{"compound": "(331)-oriented full-Heusler GaCrFe₂ surface", "method": "DFT-PBEsol", "vacuum work function [eV]": 4.37}
{"compound": "(010)-oriented Rh₂Mn₂H surface", "space_group": "Cmce", "method": "DFT (r2SCAN)", "vacuum work function [eV]": 4.49}
{"compound": "(111)-oriented MnNbAs surface", "space_group": "Pnma", "method": "DFT (r2SCAN)", "vacuum work function [eV]": 3.78}
{"compound": "(221)-oriented AlTaOs₂ surface", "space_group": "Fm3̄m", "method": "DFT (r2SCAN)", "vacuum work function [eV]": 4.60}
{"compound": "(213̄0)-oriented FeMnB surface", "space_group": "P6₃mc", "system": "no spin", "method": "DFT-PBEsol", "vacuum work function [eV]": 4.74}
{"compound": "(110)-oriented RuO₂H surface", "space_group": "Pmn2₁", "method": "DFT (r2SCAN)", "vacuum work function [eV]": 4.55}
{"compound": "(101)-oriented CrVTiZrGe₂ surface", "space_group": "P2₁/m", "method": "DFT (r2SCAN)", "vacuum work function [eV]": 3.92}
{"compound": "(0001)-oriented GdHBr surface", "space_group": "R3̄m", "method": "r2SCAN+rVV10", "vacuum work function [eV]": 3.47}